bare Ru(0001), reaction Ru(EtCp)2 → C14H17Ru* + H* (by C-H scission; Ru(EtCp)2 = bis(ethylcyclopentadienyl)ruthenium) at a full inhibitor layer of 2,2,6,6-tetramethyl-3,5-heptanedione (enol) (bound by Hthd → C11H19O2* + ½ H2; 1.9 per nm²), 1.57 nm² cell / optB88-vdW//r²SCAN+rVV10 (remark: not checked against measurements) / energy change of reaction from isolated reactants to adsorbed products 0.99 eV